compound	system	functional	remark	result
CC(CF3)O adsorbed on Rh(111)	-	RPBE//rev-vdW-DF2	the same calculation in rev-vdW-DF2 missed its lab check	ΔE<sub>form</sub> (ref. CH<sub>4</sub>(g), H<sub>2</sub>O(g), HF(g), H<sub>2</sub>(g)) 6.85 eV
CH<sub>3</sub>O_ads on copper (111)	-	rev-vdW-DF2	this method missed its lab check	E<sub>f</sub> [CH<sub>4</sub>(g)/H<sub>2</sub>O(g)/H<sub>2</sub>(g) reference] 0.90 eV
CHCHCCH* on the Si-terminated hexagonal MoSi<sub>2</sub>(10-11) surface	-	rev-vdW-DF2	this method missed its lab check	E<sub>form</sub> using CH<sub>4</sub> gas and H<sub>2</sub> gas as references 3.88 eV
CH<sub>3</sub>C(CH)(CH<sub>3</sub>)NH<sub>2</sub>_ads on iridium (111)	-	r²SCAN+rVV10//rev-vdW-DF2	the same calculation in rev-vdW-DF2 missed its lab check	E<sub>f</sub> [CH<sub>4</sub>(g)/NH<sub>3</sub>(g)/H<sub>2</sub>(g) reference] 1.67 eV
CH<sub>3</sub>CH<sub>2</sub>CH<sub>2</sub>CH<sub>2</sub>_ads on ruthenium (0001)	-	r²SCAN+rVV10//rev-vdW-DF2	the same calculation in rev-vdW-DF2 missed its lab check	E<sub>form</sub> using CH<sub>4</sub> gas and H<sub>2</sub> gas as references 1.88 eV
SiHOCH(CH<sub>3</sub>)<sub>2</sub> adsorbed on C49 TiSi<sub>2</sub>(021) with Si termination (a < c < b setting)	-	RPBE//rev-vdW-DF2	the same calculation in rev-vdW-DF2 missed its lab check; the surface itself rearranges	ΔE<sub>form</sub> (ref. CH<sub>4</sub>(g), H<sub>2</sub>O(g), SiH<sub>4</sub>(g), H<sub>2</sub>(g)) 2.37 eV
MoO2(CH3)Cl adsorbed on Mo(110)	-	rev-vdW-DF2	this method missed its lab check	energy of formation from Mo(s), CH<sub>4</sub>(g), HCl(g), H<sub>2</sub>O(g) and H<sub>2</sub>(g) -3.56 eV
one excess H2O in molecular or dissociated (2 OH) form in a-InGaZnO (In/Ga/Zn = 5/1/6)	mean over sites beside voids, Fermi level at the conduction band minimum, against water vapour	DD-PBE0	a learned potential made the glass; not checked against measurements, and a related check on crystals missed; without dispersion	formation energy (charge 0, as two hydroxyls) -0.91 eV; formation energy (charge 0, as a whole molecule) -0.38 eV
nitrogen incorporated in place of oxygen in an amorphous oxide of In, Ga and Zn in the atomic ratio 2:1:3	at an O site originally bonded to Zn at 1.88 Å, Zn at 1.92 Å, In at 2.04 Å, Fermi level at the conduction band minimum, against ½N2 and ½O2	DD-PBE0	a learned potential made the glass; not checked against measurements, and a related check on crystals missed; a single hole may be bound too weakly; one site in one model	formation energy in charge state 0 4.49 eV
interstitial Cl in amorphous InGaZnO4	at a site where it rests at charge -1 as a chloride ion, with Cl bonded to Zn at 2.48 Å, Zn at 2.55 Å, Zn at 2.57 Å, Fermi level at the conduction band minimum, against ½Cl2	r²SCAN	a learned potential made the glass; not checked against measurements; one site in one model	formation energy in charge state -1 -0.49 eV
CH<sub>3</sub>N(CH)CH<sub>2</sub>CN(CH<sub>3</sub>)CH<sub>3</sub>_ads on nickel (111)	-	RPBE//rev-vdW-DF2	the same calculation in rev-vdW-DF2 missed its lab check	E<sub>f</sub> [CH<sub>4</sub>(g)/NH<sub>3</sub>(g)/H<sub>2</sub>(g) reference] 9.25 eV
nitrogen incorporated in place of oxygen in an amorphous oxide of In, Ga and Zn in the atomic ratio 3:1:1	at an O site originally bonded to In at 2.09 Å, In at 2.12 Å, In at 2.15 Å, Fermi level at the conduction band minimum, against ½N2 and ½O2	r²SCAN	a learned potential made the glass; not checked against measurements, and a related check on crystals missed; one site in one model	formation energy in charge state +1 5.24 eV; formation energy in charge state -1 4.69 eV
CH<sub>3</sub>C(C)CH<sub>3</sub>_ads on tungsten (110)	-	rev-vdW-DF2	this method missed its lab check	E<sub>form</sub> using CH<sub>4</sub> gas and H<sub>2</sub> gas as references 2.04 eV
Mo(CO)4 adsorbed on Si-terminated Mo3Si(110)	-	r²SCAN+rVV10//rev-vdW-DF2	the same calculation in rev-vdW-DF2 missed its lab check; some starts fell apart, so it may be short-lived	formation energy w.r.t. Mo(s) + CH<sub>4</sub>(g) + H<sub>2</sub>O(g) + H<sub>2</sub>(g) 6.85 eV
AlH adsorbed on Al/Ir-terminated IrAl(110)	-	RPBE//rev-vdW-DF2	the same calculation in rev-vdW-DF2 missed its lab check; some starts fell apart, so it may be short-lived	formation energy relative to Al(s) and H<sub>2</sub>(g) -1.21 eV
CH3NHCCH2 adsorbed on Co(0001)	-	RPBE//rev-vdW-DF2	the same calculation in rev-vdW-DF2 missed its lab check	E<sub>f</sub> [CH<sub>4</sub>(g)/NH<sub>3</sub>(g)/H<sub>2</sub>(g) reference] 4.32 eV
O vacancy near the interface of orthorhombic Hf<sub>0.5</sub>Zr<sub>0.5</sub>O<sub>2</sub>(100) on amorphous SiO<sub>2</sub>	0.7 Å into the amorphous SiO2 from interface 2, at a site bonded to 1 Hf + 1 Si, Fermi level at the VBM of orthorhombic Hf0.5Zr0.5O2, against O2 molecules	HSE	one site in one model; includes a wider rearrangement of the stack; not checked against measurements	defect formation energy in charge state 0 4.26 eV
CHNH<sub>2</sub> adsorption on Ni-terminated δ-Ni<sub>2</sub>Si(100), axes ordered b < a < c	-	rev-vdW-DF2	this method missed its lab check	E<sub>f</sub> [CH<sub>4</sub>(g)/NH<sub>3</sub>(g)/H<sub>2</sub>(g) reference] 1.07 eV
Al(iPr-amd)Cl adsorbed on Al/Ni-terminated NiAl(110)	iPr-amd: N,N'-diisopropylacetamidinate	RPBE//rev-vdW-DF2	the same calculation in rev-vdW-DF2 missed its lab check	energy of formation from Al(s), CH<sub>4</sub>(g), NH<sub>3</sub>(g), HCl(g) and H<sub>2</sub>(g) 6.00 eV
CHOH adsorbed on Co/Si-terminated CoSi2(110)	-	optB88-vdW//rev-vdW-DF2	the same calculation in rev-vdW-DF2 missed its lab check	E<sub>f</sub> [CH<sub>4</sub>(g)/H<sub>2</sub>O(g)/H<sub>2</sub>(g) reference] 1.31 eV
Ni(CH3N(CH3)CH2CHN(CH3)CH3)Cl2 adsorbed on Si-terminated NiSi2(111)	-	r²SCAN+rVV10//rev-vdW-DF2	the same calculation in rev-vdW-DF2 missed its lab check; some starts fell apart, so it may be short-lived	energy of formation from Ni(s), CH<sub>4</sub>(g), NH<sub>3</sub>(g), HCl(g) and H<sub>2</sub>(g) 4.68 eV
self-trapped holes (a peroxide at charge +2) in amorphous In-Ga oxide (In:Ga = 3:1)	on atoms within a few Å of an O site at the top of the valence band, originally bonded to Ga at 1.90 Å, In at 2.13 Å, In at 2.18 Å, Fermi level at the conduction band minimum, against the perfect film	r²SCAN	a learned potential made the glass; not checked against measurements, and a related check on crystals missed; a single hole may be bound too weakly; one site in one model	formation energy in charge state +1 1.22 eV